Simulation summary

Formula; Symmetry; System; Method; Tensile surface stress averaged over directions [N/m]
Ta7Nb2; P-3m1; (10-10) surface, outermost layer Ta2Nb, subsurface 3 Ta; DFT (r2SCAN); 2.0
Ruddlesden-Popper strontium orthotitanate; I4/mmm; (101) surface, outermost layer half a layer of O, subsurface Sr; DFT (r2SCAN); 0.1
YPt3B; P4mm; (100) surface, outermost layer half a layer of YPt, subsurface Pt2B; DFT (r2SCAN); 1.7
Tl2HgSnSe4; I-42m; (110) surface, outermost layer half a layer of Tl, subsurface Se; r2SCAN+rVV10; 0.3
GdCo2Si2; I4/mmm; (001) surface, ending in half a plane of Gd over Si; DFT (r2SCAN); 1.0
EuPdH3; Pm-3m; (110) surface, outermost layer half a layer of H, subsurface EuPdH; DFT (r2SCAN); 0.9
Ba3ZnTiWO9; P6_3mc; (10-10) surface, outermost layer half a layer of Ba2Zn2, subsurface O; DFT (r2SCAN); -0.2
VMn; Pm-3m; (111) surface, ending in half a plane of Mn over V; DFT (r2SCAN); 0.7
Sn2H3CPO3Cl2; P-1; (010) surface, outermost layer H, subsurface H, HC and SnPOCl; r2SCAN+rVV10; 0.1
Zr2CuSb3; P-4m2; (001) surface, outermost layer Sb, subsurface Zr; DFT (r2SCAN); 0.6
CeCoAl; C2/m; (001) surface, outermost layer Ce, subsurface CoAl; DFT (r2SCAN); 2.1
In4Se3; Pnnm; (100) surface, ending in InSe2 over InSe; r2SCAN+rVV10; 0.8
Mn3Pd7; C2/m; (100) surface, outermost layer Pd, subsurface Mn; DFT (r2SCAN); 1.3
ZnRuO4; P2/c; (001) surface, ending in O over O; DFT (r2SCAN); -0.9
Ni5Ge3; C2/c; (131) surface, outermost layer Ni10Ge6, subsurface Ge; DFT (r2SCAN); 2.8
B19 TiPd; Pmma; (100) surface, ending in TiPd over TiPd; DFT (r2SCAN); 1.3